Computed values

## 6-atom copper cluster on the α-cristobalite SiO2(101) surface functionalized with 4.9 NH2 groups per nm², lowest in energy among the heaped or upright isomers
r2SCAN+rVV10 results
remark: may include a change of the surface itself; the surface is metastable, as it has a lower form
d_min(Cu-Cu) in the cluster: 2.27 Å
shortest interatomic distance to N in the surface: 1.98 Å
Bader net charge on the supported cluster (positive = electron-deficient): -0.10 e
net Hirshfeld spin moment of the cluster: 0.0 μ_B
cluster/support interaction energy with the isolated cluster kept at its adsorbed geometry (positive for attraction): 2.77 eV

## Cu_5/CH3–Si(111) (one CH3 on each top-layer Si atom), lowest in energy among the heaped or upright isomers
r2SCAN+rVV10 results
remark: may include a change of the surface itself
d_min(Cu-Cu) in the cluster: 2.29 Å
shortest interatomic distance to H in the surface: 1.94 Å
Bader net charge on the supported cluster (positive = electron-deficient): 0.00 e
net Hirshfeld spin moment of the cluster: 0.9 μ_B
cluster/support interaction energy with the isolated cluster kept at its adsorbed geometry (positive for attraction): 1.15 eV